{"formula": "monoclinic Ca₂MnBiO₆", "sg": "C2/m, no. 12", "xc": "DFT-PBEsol", "remark": "not the ground state", "electronic DOS in a window of about ±0.2 eV centered on the Fermi energy [states/eV per atom]": 0.315, "spin polarisation in the vicinity of the Fermi level [%]": 30.17, "shear modulus (VRH average) [GPa]": 31.91, "Hill Young's modulus EH [GPa]": 89.09, "maximum site-projected spin moment [μB]": 2.421, "ν_VRH": 0.396}
{"formula": "triclinic Rb₂InBiBrCl₅", "sg": "P1, no. 1", "xc": "HLE16", "theoretical bandgap [eV]": 2.9}
{"formula": "rhombohedral In₄Te₂SeS", "sg": "R3m, no. 160", "case": "Sn incorporated on the In sublattice (site 1 of 4), 1/16 substitution", "xc": "DFT (LDA)", "theoretical HOMO-LUMO energy gap ΔEHL [eV]": 0.000}
{"formula": "GaAlP2", "sg": "P3m1", "case": "B substituting for Al (site 3 of 4), 1 in 16", "xc": "DFT (r2SCAN)", "ΔE_sub [eV]": 2.1}
{"formula": "hexagonal Sc₃FeIn₃Ge₂", "sg": "P6̄2m, no. 189", "case": "(101̄0)-oriented surface, film thickness 6.1 Å", "xc": "r²SCAN+SOC", "WF [eV]": 3.8}
{"formula": "Mg9In2Sn", "sg": "P4/mmm", "case": "neutral N interstitial, 24-atom cell, from the pure elements", "xc": "r²SCAN+D3(BJ)", "remark": "doubtful", "defect formation energy [eV]": -2.1}
{"formula": "orthorhombic BaCaCdAs₂", "sg": "Cmc2₁, no. 36", "case": "(100)-oriented surface, film thickness 8.8 Å", "xc": "HISS", "remark": "doubtful: it includes the strain energy of another functional's geometry", "surface energy γ [J m-2]": 0.8}
{"formula": "trigonal PdAuCuSn₂", "sg": "P3m1, no. 156", "case": "(112̄0)-oriented surface, film thickness 6.6 Å", "xc": "hybrid DFT (HSE06)", "WF [eV]": 4.5}
{"formula": "orthorhombic NbW₂MoB₄", "sg": "Amm2, no. 38", "case": "Ga incorporated on the B sublattice (site 1 of 3), 1/12 substitution", "xc": "DFT (r2SCAN)", "lattice parameter a [Å]": 6.309, "b lattice parameter [Å]": 3.227, "lattice constant c [Å]": 8.644, "relative change in volume per atom [%]": 3.909}
{"formula": "Cr4Al3", "sg": "I4/mmm", "case": "Zn substituting for Al (next to 8 Al and 6 Cr), 1 in 15", "xc": "DFT-PBEsol", "ΔE_sub [eV]": 0.5}
{"formula": "monoclinic Ni₂CuS₆", "sg": "C2/m, no. 12", "xc": "rVV10", "mean atomic volume [Å3/atom]": 17}
{"formula": "Ti6C2N", "sg": "P42/mnm", "case": "(001) surface, 9.2 Å film", "xc": "DFT (LDA)", "WF [eV]": 3.3}
{"formula": "monoclinic Mg₂MnCdS₂Te₂", "sg": "Cm, no. 8", "xc": "DFT-PBEsol", "maximum site-projected spin moment [μB]": 4.215, "mixing energy relative to MgCdSTe and MgMnSTe in the Pmc21 structure [meV atom⁻¹]": -4.83}
{"formula": "Ti2AlC MAX phase", "sg": "P63/mmc", "case": "N substituting for C, 1 in 8", "xc": "MS0", "electronic DOS in a window of about ±0.4 eV centered on the Fermi energy [states/eV per atom]": 0.367}
{"formula": "orthorhombic La₂GaAl₅", "sg": "Amm2, no. 38", "xc": "DFT (r2SCAN)", "electronic DOS in a window of about ±0.4 eV centered on the Fermi energy [states/eV per atom]": 0.309}
{"formula": "Sc4CuAg5", "sg": "Cmmm", "xc": "SG4", "E_f [eV per atom]": -0.3}
{"formula": "trigonal MnNi₃Ga₂", "sg": "P3̄m1, no. 164", "case": "(101̄0)-oriented surface, film thickness 10.5 Å", "xc": "DFT-PBEsol", "surface energy γ [J m-2]": 2.0}
{"formula": "tetragonal Y₅Ir₄In", "sg": "P4/mmm, no. 123", "case": "(110)-oriented surface, film thickness 9.4 Å", "xc": "N12", "WF [eV]": 3.2}
{"formula": "orthorhombic Fe₅Ni₆Ge", "sg": "Immm, no. 71", "xc": "SevenNet-l3i5 (machine-learned potential)", "remark": "without LO-TO splitting", "highest Γ-point phonon frequency [cm⁻¹]": 246}
{"formula": "tetragonal MgLa₂Pt₃Zn₄", "sg": "P4̄m2, no. 115", "case": "neutral La antisite on the Zn site (site 2 of 3), 30 atoms/cell", "xc": "DFT (r2SCAN)", "average outward movement of the atoms coordinating the defect site [Å]": 0.136, "largest atomic shift in the host crystal [Å]": 0.189}
{"formula": "tetragonal RbNa₂NiO₂", "sg": "I4/mmm, no. 139", "case": "(100)-oriented surface, film thickness 4.6 Å", "xc": "DFT (r2SCAN)", "average nearest-neighbor distance ⟨dNN⟩ [Å]": 2.158, "film thickness (nucleus to nucleus) [Å]": 3.342, "minimum distance between any two atoms [Å]": 1.768}
{"formula": "monoclinic Ti₂Al₅", "sg": "C2/m, no. 12", "xc": "r²SCAN-L", "theoretical bandgap [eV]": 0.0}
{"formula": "orthorhombic AgCu₆", "sg": "Immm, no. 71", "case": "(110)-oriented surface, film thickness 10.5 Å", "xc": "hybrid DFT (HSE06)", "WF [eV]": 4.5}
{"formula": "La8Ru3Pt2", "sg": "P-1", "case": "neutral Ru vacancy (7-fold site), 26-atom cell, from the pure elements", "xc": "rev-vdW-DF2", "remark": "doubtful: it includes the strain energy of another functional's geometry", "defect formation energy [eV]": 0.6}